mitrofanovite Pt3Te4 (R-3m)
functional: r2SCAN+rVV10
states at the Fermi level: 0.29 per eV per atom

tetragonal Cu3Sr2BaO6 (P4/mmm, no. 123)
functional: r2SCAN+U
states at the Fermi level: 0.45 per eV per atom

Sr2CoOsO6 (P-1)
functional: r2SCAN+U
states at the Fermi level: 0.15 per eV per atom

orthorhombic PdNbP (Pnma, no. 62)
functional: r2SCAN
states at the Fermi level: 0.24 per eV per atom

Pt2Bi (C2/m)
functional: r2SCAN
states at the Fermi level: 0.52 per eV per atom

cubic Mn7YO12 (Im-3, no. 204)
functional: r2SCAN+U
states at the Fermi level: 0.15 per eV per atom

tetragonal RhFeLa2Si2 (P-4m2, no. 115)
functional: r2SCAN
states at the Fermi level: 0.77 per eV per atom

monoclinic MgCa4 (C2/m, no. 12)
functional: r2SCAN
states at the Fermi level: 1.02 per eV per atom